Calculated properties

[DFT (PBEsol)] ordered W0.5Mo0.5Ge2 (space group No. 123), (1 1 0) surface plane, 9.3 Å film: DOS within ~0.2 eV of EF = 0.630 states/eV per atom
[TASK] DyAgSb2 (space group P4/nmm): DOS within ~0.2 eV of EF = 0.793 states/eV per atom, spin polarisation of the electronic states near the Fermi level = -65.39 %, maximum spin magnetic moment on a single atom = 4.657 Bohr magnetons